Computed values

crystal, symmetry, system, method, work function [eV]
CaMg2Cu2 (100) surface, I4/mmm, t_film = 8.3 Å, r2SCAN, 3.58
SrZn3, Pmmn, "(100) surface, 4.3 Å film", HSE06, 3.10
Ta3Pd (100) surface, Cmmm, t_film = 5.2 Å, r2SCAN, 3.91
VW (111) surface, Fd-3m, t_film = 14.1 Å, PBEsol, 3.93